V8Cr (I4/mmm), (100) surface, 17.7 Å film by HSE06 hybrid DFT -> DOS near EF (about ±0.2 eV) 0.899 states/eV per atom
Mg₃VRh₄ (110) (#123), thickness t = 8.6 Å by DFT (PBEsol) -> DOS near EF (about ±0.2 eV) 0.749 states/eV per atom, maximum atom-resolved spin moment 0.000 μ_B
Sc2TiZn3 (P4/mmm), (110) surface, 6.9 Å film by HSEsol -> DOS near EF (about ±0.2 eV) 0.747 states/eV per atom
Sc₃Ru₂Ni (110) (#123), thickness t = 9.0 Å by vdW-DF-cx -> DOS near EF (about ±0.2 eV) 0.792 states/eV per atom